Formula & Space group & System & Method & Remark & Result \\
\hline
Mo2C & Pbcn & Be-on-C substitution (Be(C)), rich limits set by the pure elements or spontaneous vacancies, ignoring other compounds & optB86b-vdW on r2SCAN geometries & not checked against measurements & solution energy of Be under Mo-rich conditions, relative to bulk Be 1.45 eV; solution energy of Be under C-rich conditions, relative to bulk Be 2.01 eV \\
additional silver atom in the amorphous Al2O3 matrix & - & charge +1, Fermi level at mid-gap, mean over cells' lowest sites & DD-PBE0 on r2SCAN geometries & not checked against measurements; a learned potential made the glass; the glass settled further in some cells & formation energy with μ_Ag set to the energy of an isolated Ag atom -1.22 eV \\
additional antimony atom in the amorphous Ru50Ta50 matrix & - & relaxed from the largest voids, mean over sites & r2SCAN meta-GGA & not checked against measurements; a learned potential made the glass & insertion energy relative to bulk Sb 0.47 eV; solution energy at the easiest hop's saddle against bulk Sb 2.14 eV \\
Re & P6_3/mmc & vacancy-trapped fluorine, F next to 3 Re, including the vacancy's formation, F taken from F2 gas & r2SCAN meta-GGA & not checked against measurements & heat of solution without zero-point correction 1.45 eV; zero-point-corrected energy of solution ΔE_sol 1.48 eV \\
TiSi2 & Cmcm & Y-on-Ti substitution (Y(Ti)) & optB86b-vdW on r2SCAN geometries & not checked against measurements & defect formation energy of dissolved Y, chemical potentials fixed by bulk Y and bulk Ti 1.00 eV \\
AlTiN2 & I4_1/amd & S at a vacancy trap on the N sublattice, S next to 3 Al and 3 Ti and 2 N, including the vacancy's formation, S taken from S2 gas, removed N referred to the pure element & RPBE on rescaled r2SCAN geometries & not checked against measurements & heat of solution without zero-point correction 2.77 eV; heat of solution with the ZPE correction calculated in r2SCAN 2.83 eV \\
Nb4N3 & I4/mmm & Hf on Nb's site, the lowest of the inequivalent sites & r2SCAN meta-GGA & not checked against measurements & defect formation energy of dissolved Hf, chemical potentials fixed by bulk Hf and bulk Nb -1.14 eV \\
Ni2Si & Pnma & Pd-on-Si substitution (Pd(Si)) & PBEsol on r2SCAN geometries & not checked against measurements & defect formation energy of dissolved Pd, chemical potentials fixed by bulk Pd and bulk Si 2.04 eV \\
NiSi2 & Fm-3m & vanadium-on-Ni substitution & PBEsol on r2SCAN geometries & not checked against measurements & defect formation energy of dissolved V, chemical potentials fixed by bulk V and bulk Ni 1.38 eV \\
additional niobium atom in the amorphous Si3N4 matrix & - & charge +1, Fermi level at mid-gap, mean over cells' lowest sites & HSE06 on r2SCAN geometries & not checked against measurements; a learned potential made the glass; the guest binds to a flaw of the glass in some cells & formation energy with μ_Nb set to the energy of an isolated Nb atom -5.20 eV \\
CoSi2 & Fm-3m & O at a vacancy trap on the Co sublattice, O next to 2 Si, including the vacancy's formation, O taken from O2 gas, removed Co referred to the pure element & r2SCAN meta-GGA & not checked against measurements & heat of solution without zero-point correction -0.16 eV; zero-point-corrected energy of solution ΔE_sol -0.14 eV \\
WSi2 & I4/mmm & interstitial P, most stable site, P next to 4 Si and 3 W, host Si displaced off the lattice sites, P taken from PH3 with release of H2 & r2SCAN meta-GGA & not checked against measurements & heat of solution without zero-point correction 6.64 eV; zero-point-corrected energy of solution ΔE_sol 6.47 eV \\
MoC & P-6m2 & Si-on-Mo substitution (Si(Mo)) & r2SCAN meta-GGA & not checked against measurements & defect formation energy of dissolved Si, chemical potentials fixed by bulk Si and bulk Mo 4.13 eV \\
an extra Re atom in amorphous Ru70Ta30 & - & relaxed from the largest voids, mean over sites & RPBE on r2SCAN geometries & not checked against measurements; a learned potential made the glass & insertion energy relative to bulk Re 0.25 eV; solution energy at the easiest hop's saddle against bulk Re 1.78 eV \\
interstitial Ti atom in fluorinated silicate glass (SiOF) containing 7% F & - & charge +1, Fermi level at mid-gap, mean over cells' lowest sites & r2SCAN meta-GGA & not checked against measurements; the glass is a bond-switching model & insertion energy relative to bulk Ti 1.21 eV; formation energy with μ_Ti set to the energy of an isolated Ti atom -3.43 eV \\
additional titanium atom in the amorphous Ni60Nb40 matrix & - & relaxed from the largest voids, mean over sites & PBEsol on r2SCAN geometries & not checked against measurements; a learned potential made the glass & insertion energy relative to bulk Ti 0.06 eV; solution energy at the easiest hop's saddle against bulk Ti 1.35 eV \\
a-GeSe2 & - & one Cl2 molecule, at one cell's lowest site, centred 3.14 Å from the nearest atom of the undisturbed glass, closest contact Cl to Se 2.93 Å & PBE0-D3(BJ) on r2SCAN+rVV10 geometries & not checked against measurements; a learned potential made the glass; for the intact gas, which may also react with the glass & E(host + dissolved gas) − E(host) − E(free gas) -0.56 eV \\
additional lanthanum atom in the amorphous In2O3 matrix & - & charge +3, Fermi level at mid-gap, mean over cells' lowest sites & r2SCAN+rVV10 on r2SCAN geometries & not checked against measurements; a learned potential made the glass & insertion energy relative to bulk La -8.74 eV; formation energy with μ_La set to the energy of an isolated La atom -12.95 eV \\
ZrSi2 & Cmcm & In on Zr's site, rich limits set by the pure elements or spontaneous vacancies, ignoring other compounds & r2SCAN meta-GGA & not checked against measurements & solution energy of In under Zr-rich conditions, relative to bulk In 4.79 eV; solution energy of In under Si-rich conditions, relative to bulk In 3.21 eV \\
TiC & Fm-3m & Pd-on-Ti substitution (Pd(Ti)), rich limits set by the pure elements or spontaneous vacancies, ignoring other compounds & optB86b-vdW on r2SCAN geometries & not checked against measurements & solution energy of Pd under Ti-rich conditions, relative to bulk Pd 3.91 eV; solution energy of Pd under C-rich conditions, relative to bulk Pd 3.05 eV \\
IrSi & Pnma & Ar trapped at a vacancy of Ir, Ar next to 1 Ir and 5 Si, host Si displaced off the lattice sites, including the vacancy's formation, Ar taken from Ar gas, removed Ir referred to the pure element & RPBE on rescaled r2SCAN geometries & not checked against measurements & heat of solution without zero-point correction 7.71 eV; heat of solution with the ZPE correction calculated in r2SCAN 7.76 eV \\
RhSi & Pnma & Ta-on-Si substitution (Ta(Si)), rich limits set by the pure elements or spontaneous vacancies, ignoring other compounds & optB86b-vdW on r2SCAN geometries & not checked against measurements & solution energy of Ta under Rh-rich conditions, relative to bulk Ta 0.50 eV; solution energy of Ta under Si-rich conditions, relative to bulk Ta 2.07 eV \\
V2N & P-31m & Ge on V's site & RPBE on r2SCAN geometries & not checked against measurements & defect formation energy of dissolved Ge, chemical potentials fixed by bulk Ge and bulk V 3.34 eV \\
Ta4N3 & I4/mmm & Zn in an interstitial position (Zn(i)), vacancy-ordered rock-salt structure & r2SCAN meta-GGA & not checked against measurements; the ideal crystal is unstable in this method & heat of solution of Zn from bulk zinc 4.42 eV \\